Calculated properties

Co substituting for Si at the coincidence interface of B20 CoSi(001) with N-terminated TiN(111), most stable site, one antisite atom per 1.15 nm², matched at 6:15 surface cells, rotated by 0°, TiN strained by 1.5% and -2.4%
functional: r2SCAN
remark: an idealized interface, with no sites tried inside the TiN; the host has moments that may be an artifact; the interface was relaxed in a higher electronic state
Voronoi volume of the Co antisite atom: 11.2 Å³

isolated slab with 8 metal-atom layers built from bulk ferroelectric Pca21 Hf0.5Zr0.5O2 in the (011) orientation, polar axis c, Hf and Zr in alternate planes, with 1 × (O²⁻ added on the positive face and O²⁻ taken off on the negative face) per 37 Å² cell
functional: HSE06 on r2SCAN+rVV10 geometries
remark: not checked against measurements; includes the effect of the field from its faces' net charge; it may have no barrier to the lower form; rough, as the bare film leaves this phase; only metastable
energy change from the bare film (per pair of charges put on the faces, negative if favorable): 2.046 eV

zinc blende SeZn, nitrogen substituting for selenium
functional: HSE06
remark: not checked against measurements
highest stable charge: 0.00 e
lowest stable charge: -1 e

GaInO4Zn in P2/m, monoclinic, gallium vacancy paired with aluminum substituting for gallium, Ga and Zn ordered in rows, charge -3
functional: r2SCAN
remark: such values missed their lab check, which had only other elements
initial-state Zn 2p binding-energy shift from the perfect crystal (one atom 2.5 Å from the defect's centre): -1.26 eV
initial-state Zn 2p binding-energy shift from the perfect crystal (one atom 2.8 Å from the defect's centre): -1.15 eV
initial-state Ga 2p binding-energy shift from the perfect crystal (one atom 3.4 Å from the defect's centre): -1.38 eV
initial-state Ga 2p binding-energy shift from the perfect crystal (one atom 3.5 Å from the defect's centre): -0.94 eV
initial-state Zn 2p binding-energy shift from the perfect crystal (one atom 4.2 Å from the defect's centre): -1.28 eV
initial-state Zn 2p binding-energy shift from the perfect crystal (one atom 4.3 Å from the defect's centre): -0.67 eV

a-In-Zn-O (cation ratio In:Zn = 5:1), H atom (neighbours In at 1.92 Å (which has 5 O), In at 1.92 Å (5 O), In at 2.10 Å (5 O); nearest O at 2.35 and 2.43 Å) at interstitial H (charge -1; as H on metal; nearest metals In at 1.9 Å, In at 1.9 Å, In at 2.1 Å, In at 3.0 Å and In at 3.2 Å)
functional: HSE06 on r2SCAN geometries
remark: such values missed their lab check, which had only other elements; a learned potential made the glass; usually not the lowest form at this charge
quadrupole coupling C_Q of ²H: -0.040 MHz
field-gradient asymmetry η: 0.41

Ni(111) slab with a NO adsorbate layer, 0.85 nm² cell
functional: RPBE//rev-vdW-DF2
remark: not checked against measurements; a forced packing, past saturation
mean adsorption energy per adsorbate (negative if bound) (16.5 per nm²): -0.83 eV

AlRh in Pm-3m, cubic, free-standing 0.82 nm diameter [100] nanowire, 12 atoms per repeat, as Al6Rh6
functional: PBEsol on rescaled r2SCAN geometries
remark: not checked against measurements
excess energy over the bulk crystal (0 K): 0.985 eV/atom
excess energy per nominal surface area (0 K): 2.47 J/m²

EtOH adsorbed on amorphous Al2O3 with 7.2 OH per nm², coverage 0.90 per nm², intact
functional: RPBE-D3//r2SCAN+rVV10
remark: not checked against measurements; one small patch, and a learned potential made the glass; the surface is metastable, as it has a lower form
adsorption energy (negative if bound): -0.97 eV

the aqueous cleavage of the Si-O bond of Si(OH)2-O in the ring Si(OH)2O(Si(OH)2O)3 (a cluster model of SiO2) by H3PO4, 3 further explicit waters, etchant at 1 mol/L, associative path
functional: r2SCAN-D4/SMD//B3LYP-D4
remark: this method missed its lab check
Gibbs energy of the reactant complex relative to the separated reactants (25 °C): -21.9 kJ/mol
Gibbs energy of the first transition state relative to the separated reactants (Si-O forms, 25 °C): 38.2 kJ/mol
Gibbs energy of the intermediate relative to the separated reactants (adduct, 25 °C): 33.8 kJ/mol
Gibbs energy of the second transition state relative to the separated reactants (Si-O breaks and H transfer, 25 °C): 47.0 kJ/mol
Gibbs energy of the product complex relative to the separated reactants (25 °C): 0.7 kJ/mol

Pb single atom + V_S(top) + V_S(bottom), same column, in free-standing 1H-MoS2 monolayer
functional: RPBE on r2SCAN+rVV10 geometries
remark: the same calculation in r2SCAN+rVV10 missed its lab check
binding energy (at its deepest site, against the free atom, positive if bound): 2.17 eV
energy relative to the free atom (at the transition state for passing through): 2.80 eV
energy relative to an adatom on the pristine sheet (at its deepest site): -1.58 eV
energy relative to an adatom on the pristine sheet (at the transition state for passing through): 3.40 eV

O diffusion along the Σ3 (111)[1-10] symmetric tilt grain boundary in fcc Rh
functional: r2SCAN
remark: this method missed its lab check
segregation energy from its most stable site in bulk Rh (negative if bound): -0.04 eV

aqueous conversion of [Ni(SO4)(OH)(H2O)4]⁻ (octahedral, triplet, ligand bound by 1 sulfuryl O) to [Ni(SO4)(OH)(H2O)3]⁻ (octahedral, triplet, ligand bound by 2 sulfuryl O), balanced by liquid water; ligand, in any protonation state: sulfate
functional: LC-ωPBE-D3(BJ)/SMD//B3LYP-D4 with no outer waters
remark: not checked against measurements
standard Gibbs energy change at 25 °C: 0.1 kJ/mol